Computed values

With HSE, we obtain for Sn on Mo's site in free-standing monolayer 2H-MoTe2 (remark: the spin is unsure; such sites, shapes and spins missed their lab check) a net spin moment (charge +1) of 3 μB.
Calculations on Sn in place of Ti at the (011) twin boundary in C54-phase TiSi$_2$ (0.88 solute atoms nm⁻², cell setting with a shortest and c longest) with LAK + Landauer transport (remark: the same calculation in r2SCAN missed its lab check on pure metals' clean boundaries; may not be converged) yield a specific resistance added to the clean boundary's of 0.377 fΩ m², a specific resistance of 1.19 fΩ m², a mean electron reflection probability of 42.3 % and a Landauer conductance per area of 0.3550 ×10¹⁵ S/m².
With ωB97M-V without VV10//ωB97X-D3(BJ), we obtain for gaseous SiCpCl3 (name: trichloro(cyclopentadienyl)silane) a dipole moment of 1.73 D.
With GGA-PBEsol, we obtain for the band of the Si-O stretch of OH bonded to Si (mixed with the motion of the slab's own bonds; the lower in wavenumber of 2 such; 5 modes per cell) on α-quartz SiO2(10-10) with 7.6 vicinal silanols per nm² (computational cell 1.3 nm² in area) (remark: not checked against measurements) an infrared intensity (per cell, field normal to the surface) of 8.7 km/mol.
With r2SCAN+rVV10, we obtain for wurtzite Al0.67Sc0.33N with B on 16.7% of the cation sites (stress-free, one quasi-random Al24Sc16B8N48 cell) (remark: this method missed its lab check) an optical permittivity perpendicular to c of 5.30 and an optical permittivity along c of 5.40.
Calculations on the gas-phase dissociative ionization e⁻ + SiMe(NCO) → Si(NCO)⁺ + CH3 + 2 e⁻ with CCSD(T)//ωB97X-D3(BJ) (remark: not checked against measurements) yield a thermochemical threshold energy at 0 K of 10.02 eV.
Calculations on a Zn atom (bonded to 4 O; to 5 O without the defect; 2.41 Å from the defect) at an O vacancy (charge +2; the missing O was bonded to 4 Zn; nearest metals Zn at 2.0 Å, Zn at 2.4 Å, Zn at 2.4 Å, Zn at 2.5 Å and Zn at 3.2 Å) in amorphous In-Zn-O with In:Zn = 1:5 with r²SCAN (remark: such values missed their lab check; a learned potential made the glass; includes a lasting rearrangement of the glass) yield a quadrupole coupling C_Q of ⁶⁷Zn of 22.5 MHz and a field-gradient asymmetry η of 0.59.
Calculations on Si interstitial migration in NbN (space group P$\bar{6}$m2) with RPBE on r2SCAN geometries (remark: not checked against measurements) yield a migration barrier (within the (001) plane) of 1.69 eV, a upper bound on the migration barrier (in all three dimensions) of 2.64 eV and a solution energy at the highest saddle (against bulk Si) of 9.68 eV.
With HSE, we obtain for a stack of monoclinic HfO2(010) between Mo(110) electrodes (interface 2) (remark: one small model of the interface; this method failed its lab check on electron barriers) a hole barrier from the Fermi level to the oxide's VBM of 4.18 eV.
With DLPNO-CCSD(T)/CBS//B3LYP-D4 plus ωB97M-V/SMD solvation, we obtain for silicon–hydrogen bond scission in Si(OH)$_2$F-H on reaction with HF$_2$⁻ under aqueous conditions (explicit solvation by 3 further H2O, 1 mol dm⁻³ etchant, by an associative mechanism) (remark: this method missed its lab check; the change with temperature is unreliable) a log10 of the Eyring rate per bond in s⁻¹ (80 °C, 1 mol/L of etchant) of 2.6.
With PBE0-D3(BJ)//ωB97X-D3(BJ), we obtain for the gas-phase dissociative electron attachment e⁻ + InF3(py) → InF2(py)⁻ (as loosely held pieces) + F (py: pyridine) (remark: not checked against measurements) a thermochemical threshold energy at 0 K of 2.19 eV.
With HSE06 on r2SCAN geometries, we obtain for a Zn atom (bonded to 4 O; to 5 O without the defect; 3.89 Å from the defect) at an O vacancy holding one H (charge -1; as H on metal; the missing O was bonded to 1 Ga and 3 Zn; nearest metals Ga at 1.8 Å, Zn at 1.9 Å, Zn at 2.2 Å, Zn at 2.6 Å and Zn at 3.3 Å) in amorphous In-Ga-Zn-O (In:Ga:Zn = 1:3:6) (remark: such values missed their lab check; a learned potential made the glass; metals trap two of the electrons, and in HSE06 such forms are almost never as stable as charge +1) a quadrupole coupling C_Q of ⁶⁷Zn of -17.5 MHz.
Calculations on iPrOH adsorbed on bare AlN(10-10) (coverage 1.08 per nm², reacted: split into C3H7O (on Al) and H (on N), 1 O-H bond opened) with ωB97M-V//r2SCAN+rVV10 (remark: not checked against measurements; other products may be lower) yield a reactive adsorption energy from the gas (negative if exothermic) of -3.34 eV.
With r2SCAN+rVV10, we obtain for a loss peak (mostly the O-H stretch of hydrogen-bonded OH bonded to two Al and Hf; the lower in wavenumber of 2 such) in the infrared difference spectrum (after less before, reacting groups only, field normal to the surface, 20 cm-1 line width) of the step O-H* + O-HfCl3* → (O)2HfCl2* + HCl (earlier: HfCl4 binds at O-H and loses Cl as HCl) on (0001)-oriented α-Al$_2$O$_3$ with a hydroxylated surface (15.3 bridging OH sites/nm²) (computational cell 1.4 nm² in area) (remark: such values missed their lab check in r2SCAN+rVV10; the product may have lower forms) a harmonic wavenumber of 3372 cm-1.
Calculations on gaseous HCS (name: thioformyl radical) with PBE0-D3(BJ)//ωB97X-D3(BJ) yield an adiabatic ionization energy of 7.83 eV.
With harmonic transition-state theory on RPBE//rev-vdW-DF2, we obtain for the elementary step cyclo[CH(SiI$_3$)CHCHCHCH]* → cyclo[CH(SiI$_2$)CHCHCHCH]* + I* over Si-terminated MoSi$_2$(112) (tetragonal phase) (remark: the surface itself rearranges; the barrier may be too low, as DFT didn't follow the whole path) a log10 of the backward rate constant in s⁻¹ (300 °C, per site at unit coverages) of 1.0.
Calculations on an O atom (neighbours Zn at 1.96 Å (which has 4 O), In at 2.04 Å (4 O), In at 2.13 Å (6 O), Zn at 2.15 Å (3 O); 2.62 Å from the defect) at an O vacancy (charge 0; the missing O was bonded to 1 In, 1 Ga and 2 Zn; nearest metals Zn at 1.7 Å, Ga at 1.8 Å, Zn at 2.3 Å, In at 2.4 Å and Zn at 2.9 Å) in amorphous InGaZnO4 (cooled at 3 K/ps) (1 eV broadening, energy scale calibrated to ZnO's measured peak) with r2SCAN with a full core hole (remark: not checked against measurements; a learned potential made the glass) yield a peak cross-section of the O K-edge absorption (1st of 4 peaks) of 0.97 Mb, a peak cross-section of the O K-edge absorption (2nd of 4 peaks) of 0.82 Mb, a peak cross-section of the O K-edge absorption (3rd of 4 peaks) of 0.56 Mb and a peak cross-section of the O K-edge absorption (4th of 4 peaks) of 0.36 Mb.
Calculations on a free-standing (110) film of 8 cation layers cut from polar orthorhombic (Pca21) HfO2 (polar axis c, at -3% biaxial strain, bare) with PBEsol on r2SCAN+rVV10 geometries (remark: not checked against measurements; it may have no barrier to the lower form; only metastable) yield a surface energy (mean of both faces, relative to the equally strained crystal) of 1.85 J/m², an energy relative to the bulk monoclinic (P21/c) phase without strain of 645.1 meV per cation and a magnitude of the difference between its faces' vacuum levels of 0.01 eV.
Calculations on HfCp2Cl2 adsorbed on TiN(111), with a full layer of NH in the places of the next N (molecularly adsorbed at 1.08 per nm²) with r2SCAN+rVV10 (remark: not checked against measurements; an idealized termination) yield an adsorption energy (negative if bound) of -0.85 eV.
Calculations on the reaction [C2H3O2]* + HfCl4 → Cl* + [C2H3O2]HfCl3* at a full inhibitor layer of acetic acid (bound by AcOH → C2H3O2* + ½ H2; 6.7 per nm²) on clean (111) surface of copper (1.48 nm² of surface per supercell) with rev-vdW-DF2//r2SCAN+rVV10 (remark: not checked against measurements) yield a transition-state energy (relative to the separated reactants) of -0.19 eV, an activation barrier (from the adsorbed state) of 0.57 eV and a reaction energy (from the separated reactants to the adsorbed products) of -0.98 eV.
With r²SCAN, we obtain for Fe interstitial migration in beta-Ga$_2$O$_3$ (path: the lowest for long-range travel along one line, charge +3) (remark: a rival form or path lies close; the supercell may bias an open shell's anisotropy; not checked against measurements) a migration barrier at a hydrostatic volume change of -1.5% of 0.649 eV, a migration barrier at a hydrostatic volume change of +1.5% of 0.690 eV, a migration barrier at -2% biaxial strain in the (001) plane of 0.754 eV, a migration barrier at +2% biaxial strain in the (001) plane of 0.629 eV, a migration barrier at -1% strain under uniaxial stress along [100] of 0.677 eV and a migration barrier at +1% strain under uniaxial stress along [100] of 0.677 eV.
Calculations on Ag2 cluster adsorbed on clean ZrN(100) (putative global minimum, unreacted with the surface) with GGA-PBEsol (remark: the same calculation in r2SCAN+rVV10 missed its lab check) yield a binding energy per atom against isolated adatoms (positive if bound) of 0.09 eV, an energy to detach one atom as an isolated adatom of 0.18 eV, an energy per atom relative to the bulk metal of 1.05 eV and a binding energy per atom against free atoms (positive if bound) of 2.03 eV.
Calculations on the reaction HfCp(NMe2)3 → C11H22HfN3* + H* (by C-H scission; HfCp(NMe2)3 = (cyclopentadienyl)tris(dimethylamido)hafnium) on Ru(0001), with a full layer of H in fcc hollows (1.01 nm² cell, gas at 10 Pa) with transition-state theory on r2SCAN+rVV10 (remark: this method missed its lab check on sticking probabilities; a lower, reacted state exists; another reaction may be faster) yield a Arrhenius activation energy of the reaction from the adsorbed state (250 °C) of 1.15 eV, a log10 of the prefactor of the reaction from the adsorbed state in s⁻¹ (250 °C) of 13.3, a log10 of the rate constant of the reaction from the adsorbed state in s⁻¹ (250 °C) of 2.2, a log10 of the reverse rate constant in s⁻¹ (250 °C) of 10.4 and a log10 of the reaction probability per collision (250 °C) of -7.7.
Calculations on V_O defect in amorphous In-Ga-Zn oxide, In/Ga/Zn = 3/1/2 with HSE (remark: a learned potential made the glass; not checked against measurements) yield a standard deviation over sites of the lowest single-hop barrier (charge +2, the vacancy moves) of 0.25 eV.
With rev-vdW-DF2, we obtain for an ordered monolayer of the thiol C8H18S (R-SH → RS* + ½ H2, R = octyl) on pristine (111) facet of Rh (4.6 × 10¹⁴ molecules/cm², 2 per cell) (remark: this kind of calculation missed its lab check; such tilts were far too large) a mean tilt of the tails from the surface normal of 37 degrees.
With r2SCAN+rVV10, we obtain for isopropanol adsorbed on clean (110) surface of tungsten (1.13 nm² of surface per supercell) a shortest distance from the molecule's O to the surface's W of 2.17 Å and a net Bader charge of the adsorbed molecule of 0.00 e.
Calculations on hexagonal wurtzite GaN with a cation-site Be fraction of 2.08% and an anion-site O fraction of 2.08% (zero external stress, random alloy modelled by one Ga$_{47}$BeN$_{47}$O SQS) with r2SCAN+rVV10 yield a mean Born effective charge of O (perpendicular to c) of -2.46 e and a mean Born effective charge of O (along c) of -2.75 e.
Calculations on the gas-phase dissociative electron attachment e⁻ + RuCp(allyl) → Ru(allyl) + Cp⁻ with ωB97M-V//ωB97X-D3(BJ) (remark: not checked against measurements) yield a thermochemical threshold energy at 0 K of 2.55 eV.
Calculations on a 6-atom Ag cluster on bare TiC(100) (unreacted with the surface) with GGA-PBEsol (remark: the same calculation in r2SCAN+rVV10 missed its lab check) yield an energy of the heaped or upright form less the flat-lying form of -0.19 eV.
With HSE06 on r2SCAN+rVV10 geometries, we obtain for tetragonal (P42/nmc) HfO2 with Zr on 50% of the cation sites, with the dopants filling adjacent cation planes in turn, normal to the polar phase's a axis (stress-free, Hf16Zr16O64 cell) a computed band gap (counting any defect levels) of 5.89 eV.
Calculations on the gas-phase dissociative electron attachment e⁻ + W(CF3)F5 → WF5⁻ + CF3 with B2GP-PLYP-D3(BJ)//ωB97X-D3(BJ) (remark: not checked against measurements) yield a thermochemical threshold energy at 0 K of -0.53 eV.
Calculations on the fifth intermediate in the aqueous oxidation of the Si-Sn bond of SiF3-SnH3 (a cluster model of SiGeSn) by HO2⁻ (3 further explicit waters, etchant at 1 mol/L, multistep oxidation; at this point: with the bond broken and a new group on the center) with ωB97M-V/SMD//B3LYP-D4 yield an intrinsic atomic orbital charge on the central Si of 2.02 e and an intrinsic atomic orbital charge on the leaving Sn of -0.13 e.